* rhombohedral copper bismuth selenide CuBiSe<sub>2</sub> (R3m): PET-OMat-S (machine-learned potential) formation energy -0.12 eV atom⁻¹; vs measured: CuBiSe2 (phase not stated): formation enthalpy = -105.9 kJ/mol, or -0.2744 eV/atom (298 K, EMF)
* orthorhombic BaMgO<sub>7</sub>S<sub>2</sub> (Ama2): r2SCAN meta-GGA (remark: doubtful) formation energy -1.94 eV atom⁻¹
* monoclinic vanadium tantalum carbide VTaC<sub>2</sub> (P2/m): DFT-LDA formation energy -0.62 eV atom⁻¹
* tetragonal lead ruthenium niobium oxide Pb<sub>2</sub>RuNbO<sub>6</sub> (P4/mmm): PW91 (remark: doubtful: it includes the strain energy of another functional's geometry) formation energy -1.66 eV atom⁻¹
* Ca8ZnSnO10 (R-3m): MACE-MPA-0 (machine-learned potential) formation energy -2.70 eV atom⁻¹
* Rb2LiBiCl6 (P4/mmm): revPBE (remark: doubtful: it includes the strain energy of another functional's geometry) formation energy -1.47 eV atom⁻¹
* BaSrHf2O6 (Pmm2): WC (remark: doubtful: it includes the strain energy of another functional's geometry) formation energy -3.41 eV atom⁻¹
* cubic zinc manganese telluride ZnMn<sub>2</sub>Te<sub>4</sub> (Fd-3m): DFT (PBEsol) (remark: doubtful: it includes the strain energy of another functional's geometry) formation energy -0.13 eV atom⁻¹